First-principles data

Within r2SCAN meta-GGA, an In atom (with a share of the trapped electrons; neighbours O at 2.12, 2.14, 2.16 and 2.33 Å; nearest metal In at 2.90 Å; 3.68 Å from the defect) at an O vacancy holding one H (charge -1; as H on metal; the missing O was bonded to 3 In; nearest metals In at 2.0 Å, In at 2.2 Å, In at 2.3 Å, Ga at 3.2 Å and Zn at 3.6 Å) in amorphous InGaZnO4 of low density (4.75 g/cm³) (remark: a learned potential made the glass; it may ionize in a larger cell; metals trap two of the electrons, and in HSE06 such forms are almost never as stable as charge +1) is found to have a gain of s electrons in the atom's sphere (relative to the same atom without the defect) of 0.08.